{"compound": "a-Mg₀.₇Ga₀.₃O₁.₁₅ on top of 4H-SiC", "method": "DFT (r2SCAN)", "remark": "a learned potential made the glass", "insulator density [g/cm³]": 3.673, "insulator's optical permittivity": 3.050}
{"compound": "hexagonal Si₃N₄(101̄0)/orthorhombic Sn₂S₃(001) interface", "method": "r²SCAN+rVV10", "work of separation [J/m²]": 0.73, "shortest distance across [Å]": 2.17, "interface dipole [eV]": 0.69}
{"compound": "triclinic In₄Sn₃O₁₂(001) grown on orthorhombic LaOS(111)", "method": "r²SCAN+rVV10 with HSE06 band edges", "valence offset (film less substrate) [eV]": -2.64, "conduction offset (film less substrate) [eV]": -2.37}
{"compound": "AlAs(001) covered by Pb", "method": "r²SCAN with HSE06 band edges", "remark": "this method failed a lab check: a barrier's change between two contacts on one III–V crystal; this method failed a lab check: a barrier's change between two nitrides or other such compounds on Si or Ge", "electron barrier [eV]": 1.31, "hole barrier [eV]": 0.68}
{"compound": "Ga₂AsP(110) covered by Pd", "method": "r²SCAN with HSE06 band edges", "remark": "this method failed a lab check: a barrier's change between two contacts on one III–V crystal; this method failed a lab check: a barrier's change between two nitrides or other such compounds on Si or Ge", "electron barrier [eV]": 1.26, "hole barrier [eV]": 0.54}
{"compound": "aluminium diboride-type MgB₂(101̄1) covered by Al(111)", "method": "r²SCAN+rVV10", "work of separation [J/m²]": 2.09, "work of adhesion (at most twice the metal's surface energy) [J/m²]": 2.06, "contact angle [degrees]": 0, "spacing [Å]": 1.86}
{"compound": "a-Ta₀.₆Hf₀.₄O₂.₃ on top of single-layer WS₂", "method": "DFT (r2SCAN)", "remark": "a learned potential made the glass; this method failed its lab check", "insulator density [g/cm³]": 7.550, "insulator's optical permittivity": 4.013}
{"compound": "orthorhombic GeSe(001) grown on M-GdNbO₄(010)", "method": "r²SCAN+rVV10 with HSE06 band edges", "remark": "4f levels left out", "valence offset (film less substrate) [eV]": 3.32, "conduction offset (film less substrate) [eV]": -0.53}
{"compound": "tetragonal Si₃Ge(112) [diamond structure (110)]/cubic ZnAl₂O₄(110) interface", "method": "r²SCAN+rVV10", "work of separation [J/m²]": 1.59, "shortest distance across [Å]": 1.74, "interface dipole [eV]": 0.45}
{"compound": "Ge/AlP0.6875Sb0.3125 on Ge(110)", "method": "HSE06 with spin–orbit coupling", "remark": "this method failed a lab check: barrier for electrons", "electron barrier from the first layer into the second [eV]": -0.182}
{"compound": "TiO₂(112) [I4₁/amd] grown on tetragonal Na₃PaF₈(001)", "method": "r²SCAN+rVV10 with HSE06 band edges", "valence offset (film less substrate) [eV]": -1.32, "conduction offset (film less substrate) [eV]": -4.03}
{"compound": "CuAu-type NbIr(100)/β-ZrMo₂O₈(001) interface", "method": "r²SCAN+rVV10", "shortest distance across [Å]": 1.98, "interface dipole [eV]": -1.28}